Calculated properties

We ran MS-PBEl on Fe₆BSi₂ (P6̄2m) (remark: doubtful: it includes the strain energy of another functional's geometry) and found that its formation energy is -0.32 eV per atom.